Computed values

Mg3Pd2Au2 (space group C2/m); r2SCAN meta-GGA; density of states at the Fermi level 0.30 per eV per atom